Simulation summary

## ordered MgSe<sub>0.8</sub>Te<sub>0.2</sub> (R3m)
GGA-PBEsol results
volume: 27.5 Å³ per atom

## In<sub>2</sub>Pd (I4/mcm), ε<sub>biax</sub> = +1.6% in the (100) plane, all other strains zero
MS0 results
remark: doubtful
density of states within about 0.2 eV of the Fermi level: 0.365 states/eV per atom

## GaB<sub>2</sub>P<sub>3</sub> (Imm2)
rVV10 results
hole mass (harmonic mean over directions): 0.288 m_e

## TaSc<sub>4</sub>Mg<sub>3</sub> (P4/mmm)
r2SCAN+rVV10+SOC results
energy of formation: 0.02 eV per atom